First-principles data

We ran PBEsol on HSE06 geometries on a Co substitutional on Ga in GaN (charge 0, spin 2, about Cs symmetry, nucleus: Ga with 4 N at 1.94 to 1.96 Å, 3.16 Å from the atom with the most spin) (remark: not a gapped ground state in this method) and found that its nuclear quadrupole coupling constant (NQCC) of gallium-69 is 4.94 MHz and its N↑ − N↓ in the atom's Voronoi cell is 0.011 electrons.